Computed values

With DFT (PBE), we obtain for the Sr2TiSnO6(1 0 0) surface (space group I4/m) (11.3 Å film) an ionization energy of 6.19 eV. With DFT (r2SCAN), we obtain for the (100) surface of RuIr (space group C2/m) (13.2 Å film) a work function of 5.28 eV. Calculations on a sheet of ordered AlSe0.5S0.5 (space group P63mc) (1 layer) with PBE+D3(BJ) yield a mean distance to the nearest neighbour of 2.384 Å, a height between the outermost atoms of 4.819 Å and a lattice constant a of 3.638 Å. With DFT (PBE), we obtain for the HfTaSi(1 1 0) surface (space group Fmmm) (4.5 Å film) a work function of 3.96 eV. Calculations on a sheet of BiSbTe3 (space group R3m) (3 layers) with PBEsol+D3(BJ) yield a computed smallest direct gap of 0.318 eV. Calculations on Li2ZnSi3 (space group P3m1) with PET-OMat-S (machine-learned potential) yield a volume of 15.6 Å³/atom. With DFT (PBEsol), we obtain for the (001) surface of C49 TiSi2 (space group Cmcm) (5.3 Å film) a mean distance to the nearest neighbour of 2.478 Å, a distance between the film's outermost nuclei of 3.752 Å and a shortest distance between two atoms of 2.375 Å. Calculations on a neutral ruthenium antisite on the tantalum site in ordered Ta0.5Nb0.5Ru3 (space group P4/mmm) (32-atom cell) with DFT-LDA yield a mean outward shift of the defect site's first shell of neighbours of -0.056 Å and a largest shift of a host atom of 0.062 Å. Calculations on the yttrium(III) nitride(0 0 1) surface (space group Fm-3m) (7.2 Å film) with DFT (PBE) (remark: doubtful: it includes the strain energy of another functional's geometry) yield a surface energy of 0.93 J/m2. With DFT-LDA, we obtain for Ti3CN2 (space group P-3m1) (remark: doubtful: it includes the strain energy of another functional's geometry) a formation energy of -1.96 eV/atom. Calculations on a (1 1 0)-oriented surface of zircon-type calcium chromate(VI) (13.0 Å film) with PET-OMat-S (machine-learned potential) yield a surface energy of 0.41 J/m2. With bond-order (force field), we obtain for CdZnTe2 (space group R3m) a volume of 30.7 Å³/atom.